{"compound": "alpha-cristobalite SiO2 (101) surface, single silanol coverage 4.9 /nm²", "system": "reaction O-WF5* + H2O2 → O-WF4(OOH)* + HF (co-reactant's ligand exchange; following O-H* + WF6 → O-WF5* + HF; the grafted W is bonded to one O of the surface), 1.63 nm² cell", "method": "transition-state theory on HSE06-D3(BJ)//r²SCAN+rVV10", "remark": "r2SCAN+rVV10 missed its lab check on barriers; a lower path may exist; the products lie above the transition state", "log10 of the rate constant of crossing the barrier in s⁻¹ (from the adsorbed state, 300 °C)": 2.2, "log10 of the rate constant of crossing the barrier in s⁻¹ (from the adsorbed state, 400 °C)": 3.4}